Calculated properties

ordered Sn₀.₅Si₀.₅O₂ (Cmmm, No. 65), +0.5% uniaxial strain parallel to [001]
functional: DFT (PBEsol)
calculated direct band gap: 2.121 eV